Computed values

Np₂SnO₂ (space group I4/mmm, No. 139) was studied in PBE, where its total magnetic moment per atom equals 1.42 μ_B/atom.
Sc₂Mn₃Co (space group C2/m, No. 12) was studied in r2SCAN, where its total magnetic moment per atom equals 0.39 μ_B/atom.
Gd₂NiRh (space group Fm3̄m, No. 225) was studied in r2SCAN, where its total magnetic moment per atom equals 3.56 μ_B/atom.
Rb₂Ti₂O₅ (space group C2/m, No. 12) was studied in r2SCAN+rVV10, where its total magnetic moment per atom equals 0.00 μ_B/atom.
Within r2SCAN, CaIBr (space group I4/m, No. 87) is found to have a total magnetic moment per atom of 0.00 μ_B/atom.
Cs₃La₂Bi₃ (space group Pmmn, No. 59) was studied in r2SCAN+rVV10, where its total magnetic moment per atom equals 0.00 μ_B/atom.
Within PBE, LiSrHTe (space group P3m1, No. 156) is found to have a total magnetic moment per atom of 0.00 μ_B/atom.
FeSn₂S₅ (space group C222₁, No. 20) was studied in r2SCAN, where its total magnetic moment per atom equals 0.00 μ_B/atom.
Within r2SCAN, LiScGe2O6 (space group Pmn21) is found to have a total magnetic moment per atom of 0.00 μ_B/atom.
Experimentally, MnAu4 (I4/m) has a saturation moment per atom of 0.83 μB (macroscopic magnetization). Within PBE, MnAu₄ (space group Pnma, No. 62) is found to have a total magnetic moment per atom of 0.84 μ_B/atom.
Within r2SCAN, U5Co6B2 (space group P6/mmm) is found to have a total magnetic moment per atom of 0.16 μ_B/atom.
SrZnSbF (space group P4/nmm, No. 129) was studied in PBE, where its total magnetic moment per atom equals 0.00 μ_B/atom.
TaBe (space group Pm3̄m, No. 221) was studied in PBE, where its total magnetic moment per atom equals 0.00 μ_B/atom.
Within r2SCAN, RbMnP (space group P4/nmm, No. 129) is found to have a total magnetic moment per atom of 0.00 μ_B/atom.
Within r2SCAN, Gd₃InN (space group Pm3̄m, No. 221) is found to have a total magnetic moment per atom of 4.39 μ_B/atom.
NaBiS2 (space group I41/amd) was studied in PBE, where its total magnetic moment per atom equals 0.00 μ_B/atom.